Calculated properties

Q: What does rev-vdW-DF2 give for a 2D sheet of lead bromide [Pnma] (3-layer-thick film)?
A: The cleaving energy is 0.16 J/m^2.

Q: What does DFT (PBE) give for GeSiW [I4mm]?
A: The density of electronic states g(E) within roughly 0.2 eV on either side of the Fermi level is 0.158 states/eV per atom and the mean carrier speed at the Fermi energy is 4.998 10⁵ m/s.

Task: estimate the DFT (PBE) result for the (110) surface of zinc-blende SiGe [F-43m] (21.8 Å film, hydrogen-capped).
Answer: EA 3.65 eV

Q: What does HSE06@PBE give for Cd₂Mg₃Se₈Zn₃ [Cmm2]?
A: The calculated widest band gap in the vicinity of the Fermi level is 2.452 eV and the calculated ε(lowest unoccupied) − ε(highest occupied) is 2.452 eV.